Computed values

Formula, Symmetry, Method, Result
RbAgF3, Pm-3m, r2SCAN meta-GGA, ρ 5.05 g/cm³; cohesive energy (E_coh) 3.32 eV per atom; D(E_F) 0.28 per eV per atom
Rb3HgCl5, "Fm-3m, #225", r²SCAN+rVV10, bulk modulus 11 GPa